{"formula": "rhombohedral Hf7TiC8", "sg": "R-3m", "case": "Zr on the Hf site (site 2 of 4), substituted fraction x = 1/21", "xc": "PET-OMat-S (machine-learned potential)", "substitutional energy [eV]": 0.21}
{"formula": "Ruddlesden-Popper Ba2ZrO4", "sg": "I4/mmm", "case": "Sr on the Ba site, substituted fraction x = 1/10", "xc": "MACE-MPA-0 (machine-learned potential)", "substitutional energy [eV]": 0.02}
{"formula": "CaAu2In", "sg": "P63/mmc", "case": "Zn substituting for In, 1 in 8", "xc": "PBEsol", "substitutional energy [eV]": 0.24}
{"formula": "RbPt2Se3", "sg": "R-3m", "case": "S substituting for Se, 1 in 12", "xc": "optPBE-vdW", "remark": "doubtful: it includes the strain energy of another functional's geometry", "substitutional energy [eV]": -0.25}
{"formula": "rhombohedral Sn2GeSi3N8", "sg": "R3m", "case": "Ce on the Sn site (4-fold site), substituted fraction x = 1/4", "xc": "r2SCAN+rVV10", "remark": "doubtful: it includes the strain energy of another functional's geometry", "substitutional energy [eV]": -1.68}
{"formula": "In3GaAl4N8", "sg": "P3m1", "case": "P substituting for N (site 2 of 8), 1 in 32", "xc": "PBEsol", "substitutional energy [eV]": 1.30}
{"formula": "hexagonal magnesium boron nitride", "case": "Mn on the Mg site (3-fold site), substituted fraction x = 1/24", "xc": "HSE06", "remark": "doubtful: it includes the strain energy of another functional's geometry", "substitutional energy [eV]": 0.96}
{"formula": "tetragonal CaRuFeP2", "sg": "I-4m2", "case": "Se on the P site, substituted fraction x = 1/10", "xc": "HSE06", "substitutional energy [eV]": 1.19}
{"formula": "trigonal Nb2TiSiC4", "sg": "P3m1", "case": "Bi on the Nb site (site 2 of 2), substituted fraction x = 1/8", "xc": "PET-MAD-S 1.6 (machine-learned potential)", "substitutional energy [eV]": 3.89}
{"formula": "tetragonal Ca2RuNiGe2", "sg": "P-4m2", "case": "Ir on the Ru site, substituted fraction x = 1/4", "xc": "r2SCAN", "substitutional energy [eV]": -0.27}
{"formula": "Zn3Mo2O9", "sg": "P21/m", "case": "Te substituting for Mo (site 2 of 2), 1 in 4", "xc": "r2SCAN+rVV10", "remark": "doubtful: it includes the strain energy of another functional's geometry", "substitutional energy [eV]": 5.12}
{"formula": "cubic HgZn3S4", "sg": "P-43m", "case": "In on the Hg site, substituted fraction x = 1/4", "xc": "WC", "remark": "doubtful: it includes the strain energy of another functional's geometry", "substitutional energy [eV]": 0.21}
{"formula": "Cd3Zn2SeTe4", "sg": "F222", "case": "Br substituting for Te (next to 2 Cd and 2 Zn), 1 in 12", "xc": "LDA", "remark": "doubtful: it includes the strain energy of another functional's geometry", "substitutional energy [eV]": 0.33}
{"formula": "monoclinic Ta2Nb7", "sg": "C2/m", "case": "Hf on the Nb site (site 1 of 4), substituted fraction x = 1/28", "xc": "SOGGA11", "remark": "doubtful: it includes the strain energy of another functional's geometry", "substitutional energy [eV]": 0.24}
{"formula": "tetragonal Rh3In", "sg": "I4/mmm", "case": "Ge on the In site, substituted fraction x = 1/8", "xc": "HSE06", "remark": "doubtful: it includes the strain energy of another functional's geometry", "substitutional energy [eV]": -0.34}
{"formula": "tetragonal Sc2Cu4Ga3Al", "sg": "P-4m2", "case": "Zn on the Cu site (site 1 of 3), substituted fraction x = 1/16", "xc": "PBEsol", "substitutional energy [eV]": -0.09}
{"formula": "rhombohedral ZrTi2V2N5", "sg": "R-3m", "case": "F on the N site (next to 6 V), substituted fraction x = 1/20", "xc": "PBEsol", "substitutional energy [eV]": -1.51}
{"formula": "cubic CuH3NCl", "sg": "I2_13", "case": "S on the Cl site, substituted fraction x = 1/8", "xc": "PBEsol", "substitutional energy [eV]": 1.75}
{"formula": "orthorhombic BaAu2AlSn", "sg": "Cmme", "case": "Si on the Sn site, substituted fraction x = 1/6", "xc": "PET-MAD-S 1.6 (machine-learned potential)", "substitutional energy [eV]": 0.79}
{"formula": "monoclinic ZrTiTe4", "sg": "P2/m", "case": "S on the Te site (next to 1 Ti and 2 Zr), substituted fraction x = 1/16", "xc": "r2SCAN+D3(BJ)", "substitutional energy [eV]": -1.11}
{"formula": "Mo3ReS6Se2", "sg": "Imm2", "case": "V substituting for Mo (next to 6 S), 1 in 6", "xc": "r2SCAN+D3(BJ)-ATM", "substitutional energy [eV]": -1.45}
{"formula": "hexagonal Mn2Ni3Si", "sg": "P6_3/mmc", "case": "In on the Si site, substituted fraction x = 1/6", "xc": "r2SCAN", "substitutional energy [eV]": 2.17}
{"formula": "trirutile zinc tantalate", "case": "Mo on the Zn site, substituted fraction x = 1/4", "xc": "PBEsol", "substitutional energy [eV]": 1.43}
{"formula": "tetragonal FeRh6Pt", "sg": "P4/mmm", "case": "Os on the Fe site, substituted fraction x = 1/4", "xc": "MACE-MPA-0 (machine-learned potential)", "substitutional energy [eV]": 0.11}
{"formula": "CaMgY2Au4", "sg": "R-3m", "case": "Zr substituting for Ca, 1 in 4", "xc": "vdW-DF2", "remark": "doubtful: it includes the strain energy of another functional's geometry", "substitutional energy [eV]": 1.19}
{"formula": "monoclinic Ag5Al6", "sg": "C2/m", "case": "Ge on the Al site (next to 2 Ag and 10 Al), substituted fraction x = 1/18", "xc": "r2SCAN+SOC", "substitutional energy [eV]": 0.56}
{"formula": "BaIrO3", "sg": "C2/c", "case": "La substituting for Ba (10-fold site), 1 in 6", "xc": "r2SCAN+rVV10", "substitutional energy [eV]": -1.79}
{"formula": "trigonal Pd25Ge9", "sg": "P-3", "case": "Sn on the Ge site (8-fold site), substituted fraction x = 1/9", "xc": "LDA", "remark": "doubtful: it includes the strain energy of another functional's geometry", "substitutional energy [eV]": 0.28}
{"formula": "orthorhombic Ba2PdCu3Sb4", "sg": "C222", "case": "Sn on the Sb site (site 2 of 3), substituted fraction x = 1/12", "xc": "PET-OMat-S (machine-learned potential)", "substitutional energy [eV]": 0.02}
{"formula": "orthorhombic Ba3Sb2O", "sg": "Pbam", "case": "Pb on the Sb site (site 2 of 2), substituted fraction x = 1/16", "xc": "SCAN+rVV10", "remark": "doubtful: it includes the strain energy of another functional's geometry", "substitutional energy [eV]": 1.06}
{"formula": "orthorhombic V2MoB4", "sg": "Immm", "case": "C on the B site (9-fold site), substituted fraction x = 1/20", "xc": "HSE06", "substitutional energy [eV]": 1.96}
{"formula": "trigonal Pt2In3", "sg": "P-3m1", "case": "Hg on the In site (11-fold site), substituted fraction x = 1/18", "xc": "MS-PBEl", "remark": "doubtful: it includes the strain energy of another functional's geometry", "substitutional energy [eV]": 0.73}